DFT results

Formula	Functional	Imaginary dielectric function ε2 (interband only) at 0.5 eV	Imaginary dielectric function ε2 (interband only) at 0.75 eV	Imaginary dielectric function ε2 (interband only) at 1 eV	Imaginary dielectric function ε2 (interband only) at 1.25 eV	Imaginary dielectric function ε2 (interband only) at 1.5 eV	Imaginary dielectric function ε2 (interband only) at 2 eV
CrB-type NdPt	DFT (r2SCAN)	32	26	14	11	10	13